Crystal  Space group  Case  Method  Remark  Reciprocal of the direction-averaged inverse hole effective mass [m0]
trigonal Zn3Hg2MgTe6  P3m1  -  PBEsol  -  0.116
orthorhombic Ge2N2O  Cmc2_1  uniaxial [010] strain of +2%, laterally clamped  PBEsol  doubtful  1.421